1. AgCuZn₂ (space group P4/mmm, no. 123): AM05 DOS within ~0.2 eV of E_F 0.245 states/eV per atom, Fermi velocity averaged over the Fermi surface 12.01 10⁵ m/s
2. Cs2InAs (space group Amm2): RPA@r2SCAN E_f -0.42 eV per atom
3. Cu₂GeTe₃ (copper germanium telluride) (space group Imm2, no. 44), under biaxial strain of +2% in the (010) plane: r2SCAN meta-GGA volume per atom 27.5 Å³/atom
4. CsNa₂BiBr₆ (space group R3, no. 146): DFT (PBEsol) volume per atom 34.8 Å³/atom
5. SrInO3 (space group Pm-3m): r2SCAN meta-GGA computed bandgap 0.00 eV
6. TbRu2B2 (space group I4/mmm), -0.5% uniaxial strain along [110]: HSEsol DOS within ~0.2 eV of E_F 0.252 states/eV per atom, degree of spin polarisation around E_F 9.48 %, largest on-site spin moment 6.050 μB
7. Sr₃AsClBr₂ (space group P4/mmm, no. 123): LAK E_f -2.23 eV per atom
8. BaSrCdAs₂ (space group Cmc2₁, no. 36): HSE06 hybrid DFT computed bandgap 1.21 eV
9. MnCo₅Ni₂ (space group I4/mmm, no. 139): PBEsol+SOC net magnetic moment μ 1.54 μB per atom
10. FrRb₃TeSe (space group I2₁2₁2₁, no. 24): PET-MAD-S 1.6 (machine-learned potential) E_f -1.20 eV per atom
11. ZrGeO₄ (zirconium germanate) (space group Pmn2₁, no. 31): DFT (PBEsol) lowest zone-centre optic mode frequency (negative when imaginary) 112.2 cm^-1, average ε_∞ 4.987, direction-averaged lattice contribution to the thermal conductivity at 300 K 9.829 W/mK, average κ_L at 300 K (isotopically pure) 9.948 W/mK, directionally averaged long-wavelength refractive index 2.233
12. Pb₃CdSeTe₃ (space group Amm2, no. 38): BLYP (remark: doubtful: it relaxed to a cell whose proportions differ from the given one's by over 8%) volume per atom 39.6 Å³/atom